First-principles data

When MoF3 [Cmcm] is calculated with r2SCAN+U, the shear modulus is 19 GPa and the Young's modulus is 46 GPa.
When ScRh3 [Pm-3m] is calculated with anisotropic Eliashberg theory in r2SCAN, the superconducting temperature by anisotropic Eliashberg theory in r2SCAN is 0.9 K.
When CuFe2Hf5 [P4mm] is calculated with r2SCAN, the calculated band gap is 0.00 eV.
When VCu2O5 [P-3m1] is calculated with r2SCAN, the density is 5.06 g/cm³, the energy above competing phases is 320 meV/atom, the cohesive energy is 4.51 eV/atom and the states at Fermi level is 0.39 per eV per atom.
We ran r2SCAN on IrMn22B6 [Fm-3m] and found that its bulk modulus is 124 GPa.
When CuFe2Ge [P6_3/mcm] is calculated with r2SCAN, the net moment is 1.30 μB per atom.
When Be3As2 [I-42d] is calculated with r2SCAN+rVV10, the density is 4.01 g/cm³, the energy above competing phases is 13 meV/atom and the cohesive energy is 3.73 eV/atom.
When Sn3TiSb5 [Pmmm] is calculated with r2SCAN+rVV10, the volume is 27.1 Å³ per atom.
We ran r2SCAN on the (310) surface plane of spinel Al2ZnSe4 and found that its surface energy is 0.52 J/m².
When the (120) surface plane of Sn2Pb2AuRb2Cs [Pmmn] is calculated with r2SCAN+rVV10 (remark: perhaps lowered by a distortion), the surface energy is 0.35 J/m².
We ran r2SCAN+U on CrCo3Li4O8 [R-3m] and found that its energy of formation is -1.87 eV per atom.
When the (010) surface plane of Ba2S2O8 [Pm] is calculated with r2SCAN (remark: perhaps lowered by a distortion), the surface energy is 1.06 J/m².
We ran r2SCAN on AlOsY [Imma] and found that its net moment is 0.00 μB per atom.
When the (001) surface plane of CoLaGe2 [Cmcm] is calculated with r2SCAN, the work function is 3.83 eV.
We ran r2SCAN+U+rVV10 on CoSbO6P [P2_1/c] and found that its largest atomic moment is 2.57 μB, its magnetisation is 0.00 T and its lead of parallel spins over the best other order is -1 meV per magnetic atom.
We ran r2SCAN on Co3RhSi2 [R-3m] and found that its energy of formation is -0.44 eV per atom.
When TiAsPSe6 [R3] is calculated with r2SCAN, the energy of formation is -0.46 eV per atom.
We ran r2SCAN on IrOs3B4 [P-6m2] and found that its net moment is 0.00 μB per atom.
We ran r2SCAN on MoNb7Ti2Te16 [P-6m2] and found that its density is 7.07 g/cm³, its energy above competing phases is 14 meV/atom, its cohesive energy is 4.29 eV/atom and its states at Fermi level is 0.27 per eV per atom.
When ZrCuLaN2 [P4/nmm] is calculated with r2SCAN, the density is 7.00 g/cm³, the energy above competing phases is 103 meV/atom, the cohesive energy is 5.92 eV/atom and the states at Fermi level is 0.25 per eV per atom.
When SbAsS3 [P21/c] (reaction: uptake_O2) is calculated with the RPA on a reaction (on r2SCAN's orbitals), the energy given off on taking up O2 by the RPA is 3.78 eV per molecule.
We ran r2SCAN+U on TaCuBa2O6 [Fm-3m] and found that its net moment is 0.00 μB per atom.
When RuV2O5 [P1] is calculated with r2SCAN+U, the energy of formation is -2.04 eV per atom.
When AgSr2F7 [P-1] is calculated with r2SCAN+rVV10, the density is 4.91 g/cm³, the energy above competing phases is 4 meV/atom and the cohesive energy is 4.39 eV/atom.